Calculated properties

According to DFT-HSE06, the RbNa2SbO4(100) surface [I-42m] (film thickness 14.9 Å) has a calculated minimum direct energy gap of 4.087 eV.

At the DFT-r2SCAN level, the (010) surface of B4NP2As [Cm] (7.6 Å film) shows a calculated band gap of 1.22 eV.

At the optB88-vdW level, the Hf3P(100) surface [I-4] (film thickness 10.6 Å) shows a workfunction of 3.72 eV.

At the DFT-HSE06 level, Cu substituting for Ag in Ca2AgAl7 [P-4m2] (1 in 4) shows a density of electronic states g(E) within roughly 0.4 eV on either side of the Fermi level of 0.204 states/eV per atom.

According to DFT-PBEsol, a neutral vacant platinum site in Ti3Pt2PdZn2Al [Amm2] (27 atoms per supercell) has a density of electronic states g(E) within roughly 0.4 eV on either side of the Fermi level of 0.745 states/eV per atom.

At the DFT-PBEsol level, a zinc atom occupying a magnesium lattice site (next to 4 Pt and 4 Rh) in Mg3RhPt2 [P-3m1] (site fraction 1/24) shows a density of electronic states g(E) within roughly 0.4 eV on either side of the Fermi level of 0.244 states/eV per atom.

According to DFT-HSE06, Sn substituting for Si in B20 NiSi [P213] (1 in 16) has a substitution energy of 1.45 eV.

According to MACE-MPA-0 (machine-learned potential), Mn2Fe2Ni3 [R3m] has a polycrystalline shear modulus in the Voigt-Reuss-Hill approximation of 78.28 GPa, an E_VRH of 198.4 GPa, a C11 of 247.1 GPa, a C12 of 74.77 GPa, a C13 of 71.92 GPa and a C33 of 363.4 GPa.

According to optB88-vdW, the (010) surface of ZnSiO3 [Pnc2] (3.6 Å film) has an ionization potential (IP) of 6.32 eV.

According to WC, Ta substituting for Hf in HfFe4Pt [F-43m] (1 in 4) (remark: doubtful: it includes the strain energy of another functional's geometry) has a substitution energy of 0.46 eV.

According to evGW0@r²SCAN, a nickel atom occupying a palladium lattice site in half-Heusler ZrPdGe (site fraction 1/16) has a calculated widest band gap in the vicinity of the Fermi level of 1.035 eV and a calculated E_LUMO − E_HOMO of 1.035 eV.

At the PET-OMat-S (machine-learned potential) level, HfZr2Ru3Co3Al3 [Imm2] shows an atomic volume of 14.7 Å³/atom.

According to HSE06+BSE, ScGaAl8N10 [C2/m] has a lowest direct exciton binding energy of 0.361 eV, an excitation energy of the lowest-lying bright excitonic state of 4.432 eV and an index of refraction n at a wavelength of 589 nm accounting for electron-hole attraction of 2.300.

At the optPBE-vdW level, Li2ZnSi [F-43m] (remark: doubtful: it includes the strain energy of another functional's geometry) shows a formation energy of -0.26 eV per atom.

At the DFT-r2SCAN level, a neutral carbon interstitial defect in hafnium nitride [P6_3/mmc] (36 atoms per supercell) shows a max. displacement of host atoms of 0.752 Å.

According to r²SCAN+D3(BJ), Ti3VTe8 [R-3m] has a magnetization M of 0.14 μB per atom.